1. TiSn2SiO8 (space group I-4m2, #119): PBEsol ΔHf -2.18 eV/atom
2. ordered PbZr0.5Ti0.5O3 (space group Pmm2, #25), biaxially strained by +0.5% in the (001) plane: PBEsol min. optical phonon freq. at Γ (imag. as negative) -40.95 cm-1